Task: estimate the HSE06 ΔSCF on r²SCAN geometries result for Hf on Zr's site next to interstitial H in monoclinic ZrO2 (P21/c) (charge +1, atom: Zr with 7 O at 2.04 to 2.25 Å, 2.7 Å from the defect) (remark: such values missed their lab check, which had only other elements).
Answer: ΔBE(Zr 3d) vs. defect-free bulk 0.38 eV

Task: estimate the HSE06-D3(BJ)//r²SCAN+rVV10 result for the etch step (*O)SiF3 + H2O(g) → *OH + SiF3(OH)(g) (H2O breaking the last Si-O back bond; once the site has reacted with 2 HF) on α-cristobalite SiO2(101) with 4.9 NH2 per nm² (1.63 nm² cell) (remark: the surface is metastable, as it has a lower form).
Answer: lowest unoccupied energy level of the slab relative to vacuum after the reaction step and removal of any gaseous product -0.73 eV

Task: estimate the harmonic transition-state theory on RPBE//rev-vdW-DF2 result for Ta(CH3)2(NH)Cl* → Ta(CH3)(NH)Cl* + CH3* on TaN(10-11) (ε phase, N-term.).
Answer: log10 k_f(200 °C) in s⁻¹ 7.1, log10 k_f(300 °C) in s⁻¹ 8.3, log10 k_f(400 °C) in s⁻¹ 9.1 and log10 k_b (s⁻¹ per site, unit coverages) at 300 °C 1.7

Q: What does hybrid DFT (HSE06) give for Hf_{Al}–Mg_{Al} in theta-Al2O3 (C2/m, No. 12) (charge +1, spin 1/2, on the Al site with 6 O at a mean 1.93 Å and the Al site with 6 O at a mean 1.93 Å, about C1 symmetry, nucleus: O with 3 Al at 1.77 to 1.87 Å, 2.6 Å from the atom with the most spin) (remark: HSE06, which gave the structure, may spread the hole too far)?
A: The isotropic part of the ¹⁷O hyperfine tensor is -12.7 MHz, the electron–nuclear dipolar coupling constant T for ¹⁷O (A∥ = A_iso + 2T) is -12.3 MHz, the ¹⁷O quadrupole coupling constant is 3.77 MHz, the EFG asymmetry parameter η is 0.40, the Voronoi spin population of the atom is 0.069 electrons and the atomic s spin population ρ_s (PAW sphere) is 0.002 electrons.

Q: What does RPBE on rescaled r²SCAN geometries give for Cl_{i} in Au (Fm-3m, No. 225) (most stable site, Cl taken from Cl2 gas) (remark: not checked against measurements; the small cell strains the interstitial, raising its energy)?
A: The E_sol (no ZPE) is 3.11 eV and the solution energy with zero-point vibrational energy (ZPVE) evaluated at the r2SCAN level is 3.14 eV.

Q: What does binary-encounter-Bethe (BEB) theory on G0W0 levels//ωB97X-D3(BJ) give for gaseous HfO (name: hafnium monoxide) (remark: not checked against measurements)?
A: The total electron ionization (EI) cross-section maximum is 7.23 Å² and the position of the maximum in the electron ionisation cross-section is 62 eV.

Q: What does RPBE//rev-vdW-DF2 give for the dissociation of adsorbed SiH2I2 into adsorbed SiHI2 and H on the Co-covered, Si-terminated CoSi2(111) surface (5.4 Co nm⁻²) (1.12 nm² cell) (remark: no saddle was found on the path; it binds differently on the clean surface; the clean surface's value is doubtful; the top lies below the separated reactants or products)?
A: The adsorbate-induced change in the proposed pathway's maximum energy with respect to the clean surface (gas reference) is -2.15 eV.

Task: estimate the r²SCAN-D4/SMD//B3LYP-D4 result for the aqueous cleavage of the Si-N bond of SiF3-NHSiF3 (a cluster model of silicon nitride) by HF (3 further explicit waters, etchant at 1 mol/L, associative path) (remark: this method missed its lab check).
Answer: Gibbs free energy of the reactant complex relative to the separated reactants at 25 °C 17.5 kJ/mol, relative Gibbs free energy of TS1 (Si-F bond forming and 2 H transfers, 25 °C, separated reactants set to zero) 20.5 kJ/mol, Gibbs free energy at 25 °C of adduct intermediate Int1 referenced to the infinitely separated reactants -27.7 kJ/mol, Gibbs energy at 25 °C of the second transition state, where the silicon–oxygen bond forms, referenced to infinitely separated reactants 3.1 kJ/mol, ΔG(separated reactants → adduct Int2) at 25 °C 2.3 kJ/mol and Gibbs energy ΔG at 25 °C of the third intermediate (an adduct) referenced to infinitely separated reactants -42.8 kJ/mol